Simulation summary

Q: What does r2SCAN give for an isolated 0.42 nm thick (111) slab of OsSi [Pm-3m, cubic] (5 atomic layers, both faces Si-terminated)?
A: The relaxed interlayer spacing d_1,2 (layers numbered from the top) is 0.794 Å, the relaxed interlayer spacing d_2,3 (layers numbered from the top) is 0.813 Å and the relaxed interlayer spacing d_3,4 (layers numbered from the top) is 0.813 Å.

Q: What does r2SCAN give for an isolated 1.69 nm thick (111) slab of HfN [Fm-3m, cubic] (13 atomic layers, both faces Hf-terminated) (remark: magnetic here, unlike the bulk, perhaps spuriously)?
A: The relaxed interlayer spacing d_1,2 (layers numbered from the top) is 1.311 Å, the relaxed interlayer spacing d_2,3 (layers numbered from the top) is 1.230 Å and the relaxed interlayer spacing d_3,4 (layers numbered from the top) is 1.342 Å.

Task: estimate the r2SCAN result for a free-standing 1.06 nm thick (100) film of TiN [Fm-3m] (5 atomic layers, with 5.6 H atoms/nm² adsorbed in an ordered layer on the top face) (remark: the adsorbed layer is unstable against desorbing as molecules).
Answer: relaxed interlayer spacing d_1,2 (layers numbered from the top) 2.132 Å, relaxed interlayer spacing d_2,3 (layers numbered from the top) 2.134 Å and relaxed interlayer spacing d_3,4 (layers numbered from the top) 2.123 Å

Q: What does r2SCAN give for a free-standing 1.08 nm thick (001) film of Al3Zr [I4/mmm] (D023 structure, 7 atomic layers, both faces Al-terminated and cut 2.14 Å above the next Al/Zr layer)?
A: The relaxed interlayer spacing d_1,2 (layers numbered from the top) is 2.073 Å, the relaxed interlayer spacing d_2,3 (layers numbered from the top) is 0.074 Å and the relaxed interlayer spacing d_3,4 (layers numbered from the top) is 2.044 Å.

Q: What does r2SCAN give for an isolated 0.69 nm thick (100) slab of Al2Sc [Fd-3m, cubic] (7 atomic layers, both faces Al-terminated) (remark: the relaxation wasn't fully converged; magnetic here, unlike the bulk, perhaps spuriously)?
A: The relaxed interlayer spacing d_1,2 (layers numbered from the top) is 0.939 Å, the relaxed interlayer spacing d_2,3 (layers numbered from the top) is 0.952 Å and the relaxed interlayer spacing d_3,4 (layers numbered from the top) is 0.948 Å.